Calculated properties

When Pca2₁ Hf₀.₅Zr₀.₅O₂ with 6.25% Er on cation sites, compensated by vacancies on 1.56% of O sites ((001) film, -2% biaxial strain, Hf₁₅Zr₁₅Er₂O₆₃ SQS cell, homogeneous polarization switching with polar and spacer layers interchanged) is calculated with r²SCAN+rVV10 (remark: 4f levels left out), the transition-state cell volume normalized per cation site is 32.89 Å3 and the calculated E_gap (at the transition state) is 4.1 eV.

When h-BN-like bulk AlN (layers kept flat) with 2.08% cation-site Ca and 2.08% anion-site O substitution (σ = 0, single SQS configuration, Al₄₇CaN₄₇O) is calculated with r²SCAN+rVV10, the unit-cell volume per cation site is 19.62 Å3 and the c/a is 1.261.

We ran r²SCAN+rVV10 on w-ZnO with 4.17% Hf and 4.17% compensating vacancies on the cation sublattice (fully relaxed, one Zn₄₄Hf₂O₄₈ SQS, uniform switching through the layered hexagonal (P6_3/mmc) structure) and found that its transition-state cell volume normalized per cation site is 22.65 Å3, its (c/a)_TS is 1.311 and its calculated E_gap (at the transition state) is 1.3 eV.

When layered hexagonal (held flat) ZnO with Se on 8.33% of the anion sites (stress-free, Zn48O44Se4 cell) is calculated with r²SCAN+rVV10, the unit-cell volume per cation site is 24.11 Å3 and the c/a is 1.352.

We ran r²SCAN+rVV10 on Hf₀.₅Zr₀.₅O₂ in the antipolar orthorhombic phase, space group Pbca (No. 61) (-1% biaxial strain relative to the polar phase's (101) plane, lowest-energy orientation for this phase, one Hf₁₆Zr₁₆O₆₄ SQS cell) and found that its unit-cell volume per cation site is 32.99 Å3 and its average in-plane normal stress, (σ_1 + σ_2)/2, tension positive is -2.9 GPa.

We ran r²SCAN+rVV10 on antipolar orthorhombic (Pbca) HfO2 with Gd on 6.25% of the cation sites and compensating vacancies on 1.56% of the O sites (clamped to the polar phase's (001) plane at 0% biaxial strain, in its own lowest orientation, one quasi-random Hf30Gd2O63 cell) and found that its unit-cell volume per cation site is 33.50 Å3 and its average in-plane normal stress, (σ_1 + σ_2)/2, tension positive is 0.9 GPa.

When Pca2₁ ZrO₂ with 6.25% Nd on cation sites, compensated by vacancies on 1.56% of O sites ((001) film, -2% biaxial strain, Zr₃₀Nd₂O₆₃ SQS cell, homogeneous polarization switching with polar and spacer layers interchanged) is calculated with r²SCAN+rVV10 (remark: 4f levels left out), the transition-state cell volume normalized per cation site is 33.56 Å3 and the calculated E_gap (at the transition state) is 3.9 eV.

We ran r²SCAN+rVV10 on polar orthorhombic (Pca21) Hf0.75Zr0.25O2 with Ti on 6.25% of the cation sites (stress-free, one quasi-random Hf23Zr7Ti2O64 cell, uniform polarization reversal with the polar and spacer layers swapping roles) (remark: another path to the same state is lower) and found that its transition-state cell volume normalized per cation site is 35.06 Å3 and its calculated E_gap (at the transition state) is 3.8 eV.

When Pca2₁ Hf₀.₅Zr₀.₅O₂ with 3.12% Sr on cation sites, compensated by vacancies on 1.56% of O sites ((001) film, +2% biaxial strain, Zr₁₆Hf₁₅SrO₆₃ SQS cell, homogeneous polarization switching with polar and spacer layers interchanged) is calculated with r²SCAN+rVV10, the transition-state cell volume normalized per cation site is 34.94 Å3 and the calculated E_gap (at the transition state) is 4.0 eV.

We ran r²SCAN+rVV10 on polar orthorhombic (Pca21) Hf₀.₅Zr₀.₅O₂ with Ti on 12.5% of the cation sites (-2% biaxial strain relative to the polar phase's (111) plane, lowest-energy orientation for this phase, one Hf₁₄Zr₁₄Ti₄O₆₄ SQS cell) and found that its unit-cell volume per cation site is 32.13 Å3 and its average in-plane normal stress, (σ_1 + σ_2)/2, tension positive is -8.0 GPa.

When wurtzite ZnO with Be on 25% of the cation sites ((0001) film at +1% biaxial strain, one quasi-random Zn36Be12O48 cell, lowest unconstrained path found for polarization reversal in 48 formula units) is calculated with r²SCAN+rVV10, the transition-state cell volume normalized per cation site is 21.25 Å3, the (c/a)_TS is 1.616 and the calculated E_gap (at the transition state) is 2.1 eV.

We ran r²SCAN+rVV10 on polar orthorhombic ZrO₂ (S.G. 29, Pca21), 1.56% O site vacancies, uncompensated ((111) film, -2% biaxial strain, Zr₃₂O₆₃ supercell, uniform switching with polar and spacer layers exchanging roles) and found that its transition-state cell volume normalized per cation site is 33.47 Å3 and its calculated E_gap (at the transition state) is 1.4 eV.

When Pbcn-phase Hf₀.₅Zr₀.₅O₂ with Al and Ta substituting 6.25% and 6.25% of the cations, respectively (-2% biaxial strain relative to the polar phase's (001) plane, lowest-energy orientation for this phase, one Hf₁₄Zr₁₄Al₂Ta₂O₆₄ SQS cell) is calculated with r²SCAN+rVV10, the unit-cell volume per cation site is 35.58 Å3 and the average in-plane normal stress, (σ_1 + σ_2)/2, tension positive is -1.0 GPa.

When cubic rocksalt (B1) Zn₀.₆₇Mg₀.₃₃O with 4.17% beryllium substitution on the cation sublattice (σ = 0, single SQS configuration, Zn₃₀Mg₁₆Be₂O₄₈) is calculated with r²SCAN+rVV10, the unit-cell volume per cation site is 18.92 Å3.

When (Be, Si) co-doped layered hexagonal GaN with 16.7% Be and 16.7% Si on the cation sites, layers held flat (σ = 0, single SQS configuration, Ga₃₂Be₈Si₈N₄₈) is calculated with r²SCAN+rVV10, the unit-cell volume per cation site is 20.59 Å3 and the c/a is 1.469.

When (Sr, Sn) co-doped layered hexagonal AlN with 12.5% Sr and 12.5% Sn on the cation sites, layers held flat (σ = 0, single SQS configuration, Al₃₆Sr₆Sn₆N₄₈) is calculated with r²SCAN+rVV10, the unit-cell volume per cation site is 22.92 Å3 and the c/a is 1.232.